First-principles data

harmonic transition-state theory on RPBE//rev-vdW-DF2 gives the reaction Ni(tmeda)Cl2* + AlH3* → Ni(tmeda)Cl* + AlH3Cl* on Al-terminated Ni2Al3(10-11) (tmeda: tetramethylethylenediamine) (remark: an earlier saddle may be higher) a log10 of the forward rate constant in site⁻¹ s⁻¹ at 200 °C and unit coverages of 6.6, a log10 of the forward rate constant in site⁻¹ s⁻¹ at 300 °C and unit coverages of 7.7, a log10 of the forward rate constant in site⁻¹ s⁻¹ at 400 °C and unit coverages of 8.5 and a log10 of the backward rate constant in site⁻¹ s⁻¹ at 300 °C and unit coverages of 1.5.

harmonic transition-state theory on RPBE//rev-vdW-DF2 gives the H2* → 2H* step on Ru(0001) precovered with N,N'-dimethylacetamidinate (Me-amd) at 3.1 per nm² (1.59 nm² cell, Me-amd: N,N'-dimethylacetamidinate) (remark: an adsorbed state may be short-lived; no saddle was found on the path) a log10 k_fwd (s⁻¹) at 200 °C of 13.0, a log10 k_fwd (s⁻¹) at 300 °C of 13.1 and a log10 k_fwd (s⁻¹) at 400 °C of 13.1.

harmonic transition-state theory on rev-vdW-DF2 gives the reaction Cu(P(CH3)3)(acac)* → Cu(acac)* + P(CH3)3* on Al/Cu-terminated θ-CuAl2(101) (acac: acetylacetonate) (remark: this method missed its lab check on barriers) a log10 k_fwd (s⁻¹) at 200 °C of 10.1, a log10 k_fwd (s⁻¹) at 300 °C of 10.5, a log10 k_fwd (s⁻¹) at 400 °C of 10.9, a log10 of the backward rate constant in site⁻¹ s⁻¹ at 300 °C and unit coverages of 5.2 and a log₁₀ of the surface reaction probability per collision from the gas phase at 300 °C of 0.0.

harmonic transition-state theory on optB88-vdW//rev-vdW-DF2 predicts that the elementary step CHCHCHCHCHC* → CCHCHCHCHC* + H* at the Al/Ru-terminated (110) surface of RuAl (remark: the same calculation in rev-vdW-DF2 missed its lab check on barriers) has a log10 k_fwd (s⁻¹) at 200 °C of 9.5, a log10 k_fwd (s⁻¹) at 300 °C of 10.3, a log10 k_fwd (s⁻¹) at 400 °C of 10.8 and a log10 of the backward rate constant in site⁻¹ s⁻¹ at 300 °C and unit coverages of 6.8.

harmonic transition-state theory on r2SCAN+rVV10//rev-vdW-DF2 gives the reaction Ti(CH3)2* + H* → Ti(CH3)* + CH4* on Si/Ti-terminated C54-TiSi2(131) (axes a < b < c) (remark: the same calculation in rev-vdW-DF2 missed its lab check on barriers; the saddle is only one stage's, and another may be higher; DFT didn't follow the whole path) a log10 of the forward rate constant in site⁻¹ s⁻¹ at 200 °C and unit coverages of -2.2, a log10 of the forward rate constant in site⁻¹ s⁻¹ at 300 °C and unit coverages of 0.6, a log10 of the forward rate constant in site⁻¹ s⁻¹ at 400 °C and unit coverages of 2.5 and a log10 of the backward rate constant in site⁻¹ s⁻¹ at 300 °C and unit coverages of 5.2.

harmonic transition-state theory on RPBE//rev-vdW-DF2 gives the reaction (Cp)* → CHCHCHCHCH* on Co/Si-terminated CoSi2(110) a log10 k_fwd (s⁻¹) at 200 °C of 5.3, a log10 k_fwd (s⁻¹) at 300 °C of 6.8, a log10 k_fwd (s⁻¹) at 400 °C of 7.9 and a log10 k_r (s⁻¹) for the reverse reaction at 300 °C of 5.2.

harmonic transition-state theory on rev-vdW-DF2 gives H2O* → OH* + H* on Rh(111) precovered with 11.9 F/nm² (1.01 nm² surface supercell) (remark: this method missed its lab check on clean surfaces' barriers) a log10 k_fwd (s⁻¹) at 200 °C of -11.5, a log10 k_fwd (s⁻¹) at 300 °C of -7.2, a log10 k_fwd (s⁻¹) at 400 °C of -4.1, a log10 of the backward rate constant in site⁻¹ s⁻¹ at 300 °C and unit coverages of 9.2 and a log10 of the reactive sticking coefficient at 300 °C, neglecting site blocking by the layer of -11.3.

harmonic transition-state theory on rev-vdW-DF2 predicts that the elementary step Ir(acac)(CO)2(ads) → Ir(CO)2(ads) + acac(ads) on NH-precovered Ir(111) (5.6 NH/nm²) (1.61 nm² cell, acac: acetylacetonate) (remark: this method missed its lab check on clean surfaces' barriers; the layer has a lower arrangement that the search missed; the barrier may be far too high, as the path may not begin at the reactant's lowest pose; the layer rearranges into a higher form than its reference, and a lower one may exist; the search may have missed a lower arrangement of the layer; DFT didn't follow the whole path; may be too fast, as any rise to the separated fragments isn't counted) has a log10 k_fwd (s⁻¹) at 200 °C of -5.9, a log10 k_fwd (s⁻¹) at 300 °C of -2.5, a log10 k_fwd (s⁻¹) at 400 °C of -0.1 and a log10 of the reactive sticking coefficient at 300 °C, neglecting site blocking by the layer of -1.3.

harmonic transition-state theory on rev-vdW-DF2 gives HI* dissociation into H* and I* on N(CH3)2-covered Mo(110) (N(CH3)2 coverage 4.5 nm⁻²) (1.12 nm² surface supercell) (remark: this method missed its lab check on clean surfaces' barriers; the layer rearranges into a higher form than its reference, and a lower one may exist; the saddle is mainly another motion than the bond's breaking) a log10 k_fwd (s⁻¹) at 200 °C of 10.0, a log10 k_fwd (s⁻¹) at 300 °C of 10.5, a log10 k_fwd (s⁻¹) at 400 °C of 10.9 and a log10 of the backward rate constant in site⁻¹ s⁻¹ at 300 °C and unit coverages of -9.2.

harmonic transition-state theory on RPBE//rev-vdW-DF2 gives the reaction Ni(CH3N(CH3)CH2CHN(CH3)CH3)Cl2* → NiCl2* + CH3N(CH3)CH2CHN(CH3)CH3* on Ni/Si-terminated NiSi(010) (axes b < a < c) (remark: may include a sideways shift of the top layer, which this method favours; further bonds break past the saddle) a log10 k_fwd (s⁻¹) at 200 °C of 13.0, a log10 k_fwd (s⁻¹) at 300 °C of 13.1, a log10 k_fwd (s⁻¹) at 400 °C of 13.1 and a log10 of the backward rate constant in site⁻¹ s⁻¹ at 300 °C and unit coverages of 4.6.

harmonic transition-state theory on optB88-vdW//rev-vdW-DF2 predicts that the reaction Zr(CH3CH(CH2)CH3)I3* + H* → ZrI3* + CH3CH(CH3)CH3* on Al-terminated D023-ZrAl3(110) (remark: the same calculation in rev-vdW-DF2 missed its lab check on barriers) has a log10 of the forward rate constant in site⁻¹ s⁻¹ at 200 °C and unit coverages of 5.7, a log10 of the forward rate constant in site⁻¹ s⁻¹ at 300 °C and unit coverages of 7.1, a log10 of the forward rate constant in site⁻¹ s⁻¹ at 400 °C and unit coverages of 8.0 and a log10 of the backward rate constant in site⁻¹ s⁻¹ at 300 °C and unit coverages of 5.6.

harmonic transition-state theory on r2SCAN+rVV10//rev-vdW-DF2 predicts that the reaction HfF* → Hf* + F* on Hf/N-terminated HfN(100) (remark: the same calculation in rev-vdW-DF2 missed its lab check on barriers) has a log10 k_fwd (s⁻¹) at 200 °C of -1.5, a log10 k_fwd (s⁻¹) at 300 °C of 0.8, a log10 k_fwd (s⁻¹) at 400 °C of 2.5 and a log10 of the backward rate constant in site⁻¹ s⁻¹ at 300 °C and unit coverages of 6.0.

harmonic transition-state theory on optB88-vdW//rev-vdW-DF2 gives the surface step Al(CH3)2Cl2* + NiCl* → Al(CH3)Cl2* + Ni(CH3)Cl* on the aluminum-terminated (100) face of NiAl (remark: the same calculation in rev-vdW-DF2 missed its lab check on barriers; the saddle is only one stage's, and another may be higher; DFT didn't follow the whole path) a log10 of the forward rate constant in site⁻¹ s⁻¹ at 200 °C and unit coverages of 8.1, a log10 of the forward rate constant in site⁻¹ s⁻¹ at 300 °C and unit coverages of 8.8, a log10 of the forward rate constant in site⁻¹ s⁻¹ at 400 °C and unit coverages of 9.3 and a log10 of the backward rate constant in site⁻¹ s⁻¹ at 300 °C and unit coverages of 3.0.